First-principles data

ZrSn4S4Se6 (space group #156), neutral Zr on the Sn site (site 3 of 4), supercell size: 45 atoms; HSE06+D3(BJ); computed widest gap in the density of states around EF: 1.074 eV; computed HOMO-LUMO energy gap ΔEHL: 1.074 eV
Tl2ZrBr6 (space group #148); HSE06+BSE; Eb^exc of the direct-exciton ground state: 0.866 eV; lowest dipole-allowed exciton energy: 3.009 eV; index of refraction n at a wavelength of 589 nm accounting for electron-hole attraction: 2.434
Ca2Pt7GaSi3 (space group I-4m2), La substituting for Ca, 1 in 4; MACE-MPA-0 (machine-learned potential); substitution energy E_sub: -0.69 eV
ZrTa2Pt2Se10 (space group P-3m1), neutral Se vacancy (site 5 of 5), 45-atom cell, from the pure elements; rVV10; energy of formation: 1.66 eV
C15 NbCr2 (space group Fd-3m), Sn substituting for Cr, 1 in 16; r2SCAN-L; N(E) within ~0.4 eV of EF: 1.001 states/eV per atom
W4MoS10 (space group #160), neutral vacancy on the S sublattice (site 6 of 10), pure-element reservoirs, 45-atom supercell; PET-OMAD-S+D3(BJ) (machine-learned potential); energy of formation: 3.41 eV
Ba3Mg2In7 (space group #12), neutral vacancy on the Mg sublattice, pure-element reservoirs, 36-atom supercell; r2SCAN; energy of formation: 0.58 eV
SrPdAl3 (space group #107); MACE-MPA-0 (machine-learned potential); lowest zone-center optical phonon frequency (negative if imaginary): 101.4 cm^-1
(100) LaNiRhSn2 surface (space group #129), 6.6 Å thick film; HSE06; N(E) within ~0.2 eV of EF: 0.653 states/eV per atom
α-cristobalite silicon dioxide (space group #92), Pb substitutional on Si, site fraction 1/8; PBEsol; substitution energy E_sub: 7.38 eV
Sr8ZnAg (space group Cmmm); HSE06; heat of formation: -0.06 eV/atom
Mg2PtPd3 (space group Cmmm), (100) surface, 8.0 Å film; r2SCAN; E_surf: 1.58 J/m²
Ga3Al5PAs7 (space group Pm), neutral As vacancy (site 7 of 7), 32-atom cell; DD-RSH-CAM (remark: doubtful); net spin magnetic moment per cell: 0.500 μ_B; largest on-site spin moment: 0.074 μ_B
Mn3Ga4 (space group R-3m), (10-11) surface, 7.1 Å film; PBEsol; workfunction: 4.15 eV
Sn2SSe3 (space group #166), ultrathin sheet, 2 ML; HSE06+D3; cleavage energy: 0.21 J/m²
(11-20) FeCo4Ni3 surface (space group #160), 6.1 Å thick film; r2SCAN; E_surf: 2.47 J/m²
Ti3Ni4As4 (space group #121), P substitutional on As (site 2 of 2), site fraction 1/12; TM (remark: doubtful: it includes the strain energy of another functional's geometry); substitution energy E_sub: -0.24 eV
(11-20) Cs2AgAuTe2 surface (space group #187), 7.1 Å thick film; HSE12; computed band gap: 2.64 eV
(10-10) YAu4Zn3 surface (space group #166), 3.8 Å thick film; N12 (remark: doubtful: it includes the strain energy of another functional's geometry); E_surf: 1.07 J/m²
CoI3 (space group #148); rVV10; heat of formation: -0.52 eV/atom
(001) U2RuC2 surface (space group #139), 6.2 Å thick film; PBEsol; N(E) within ~0.2 eV of EF: 1.293 states/eV per atom; spin polarization ratio near the Fermi energy: 60.00 %; largest on-site spin moment: 0.804 μ_B
Ta2PtPd4 (space group C2/m), (100) surface, 13.3 Å film; r2SCAN; workfunction: 4.46 eV
Nb3Mo3CoAl (space group #146), neutral vacancy on the Co sublattice, supercell size: 32 atoms; r2SCAN; mean outward relaxation of the nearest neighbours around the defect: 0.018 angstrom; maximum host-atom displacement: 0.159 angstrom
Pb4ZnSnHg2Te8 (space group #12); HSE06; computed band gap: 0.00 eV
Ba5Ag3 (space group #193), La substitutional on Ba (14-fold site), site fraction 1/20; r2SCAN; N(E) within ~0.4 eV of EF: 1.009 states/eV per atom
(100) BeHg3Te4 surface (space group #121), 12.6 Å thick film; HSE06 (remark: doubtful: the cells may differ in a second way, such as a distortion that only some of them made, so their differences needn't come from the stated change); E_surf: 0.42 J/m²
Mg2TiIr5B2 (space group #127), Nb substitutional on Ti, site fraction 1/4; PBEsol (remark: doubtful); substitution energy E_sub: 1.06 eV
YScInAl (space group #216); LDA; N(E) within ~0.2 eV of EF: 0.495 states/eV per atom
Ba4SbTe2Br (space group #139); PBEsol; lowest zone-center optical phonon frequency (negative if imaginary): 41.23 cm^-1
rock-salt CdS (space group Fm-3m), Pd substituting for Cd, 1 in 27; PBEsol; substitution energy E_sub: 0.86 eV
(11-20) Mo2Ru3Ni surface (space group #156), 4.1 Å thick film; HSE06; workfunction: 4.10 eV
MgCd7Se4Te4 (space group #8), close dopant pair; HSE06; computed widest gap in the density of states around EF: 1.192 eV; computed HOMO-LUMO energy gap ΔEHL: 1.192 eV